Computed values

Q: What does r2SCAN meta-GGA give for aluminum at an interstitial site (Al_i) in 4H-CSi (No. 186)?
A: The distance between Al and its nearest neighbor C in the +1 charge state is 1.84 Å.